Calculated properties

| Crystal | Case | Functional | Remark | P<sub>ionic</sub> from formal oxidation states [μC/cm²] |
|---|---|---|---|---|
| rutile TiO2 with 2 Sc for Ti and 2 interstitial Li in 8 formula units | lowest arrangement found, stress-free, space group C2, the ideal rutile cell's axes a ≤ b | LDA | not checked against measurements; the cell is polar, so this may be a frozen ferroelectric's response; undoped rutile TiO2 comes out much too soft; includes local shifts around the defects | 12.3 |
| TiO<sub>2</sub>/HfO<sub>2</sub> superlattice (rutile phase, (100) stacking) | 2 and 2 cation planes in turn, stress-free, space group Pc, the ideal rutile cell's axes | r²SCAN+rVV10 | not checked against measurements; the cell is polar, so this may be a frozen ferroelectric's response; undoped rutile TiO2 comes out much too soft | 19.2 |
| Ti-site co-substituted SrTiO<sub>3</sub> perovskite (1 Y + 1 Ta, 4-f.u. cell) | lowest arrangement found, stress-free, space group P1, pseudocubic axes a ≤ b ≤ c | LDA | not checked against measurements; the cell is polar, so this may be a frozen ferroelectric's response; omits the quantum motion that keeps real SrTiO3 non-polar; includes local shifts around the defects | 18.5 |
| rutile TiO2 with 1 Al for Ti and 1 Ta for Ti in 8 formula units | lowest arrangement found, stress-free, space group Cm, the ideal rutile cell's axes a ≤ b | LDA | not checked against measurements; the cell is polar, so this may be a frozen ferroelectric's response; undoped rutile TiO2 comes out much too soft; includes local shifts around the defects | 6.7 |